Simulation summary

1. PbAc2I2 (space group R-3m): r2SCAN+rVV10 in-plane (ab) hole effective mass 1.1 m_e, effective mass of holes in the c direction 12 m_e
2. Na3Ni(CO3)(PO4) (space group P21/m): r2SCAN+U shifted to the HSE06 gap index of refraction for b-polarized light (589 nm) 1.56, refractive index at 589 nm nearly parallel to a* 1.61, refractive index at 4° from [001] at a wavelength of 589 nm 1.64